Calculated properties

Calculations on the reaction AlH* + 2 F* → AlHF2(g) at the added Al atom (originally bonded to 5 F) on defective α-AlF₃(011̄2) surface with one AlF₃ added as an ad-unit (lateral cell area of 1.92 nm²) with ωB97M-V//r2SCAN+rVV10 (remark: not checked against measurements) yield an energy required for desorption of the etch product of 3.20 eV.
Calculations on the reaction Al(CH3COO)* + 2 F* → Al vacancy + AlF2(CH3COO)(g) at a top Al atom (originally bonded to 3 O and 3 F) on α-Al₂O₃(0001) slab with a fluorinated surface holding 15.3 F per nm² (lateral cell area of 1.37 nm²) with rev-vdW-DF2//r2SCAN+rVV10 (remark: not checked against measurements) yield an energy required for desorption of the etch product of 2.93 eV.
With rev-vdW-DF2//r2SCAN+rVV10, we obtain for the reaction HfH4* → Hf vacancy + HfH4(g) at a top Hf atom (originally bonded to 4 O and 3 Cl) on surface-chlorinated monoclinic HfO₂(1̄11) (Cl coverage: 9.2 atoms/nm²) (lateral cell area of 1.31 nm²) (remark: not checked against measurements; includes the strain of a crowded layer; may include a rearrangement of the surface) an energy required for desorption of the etch product of 5.66 eV.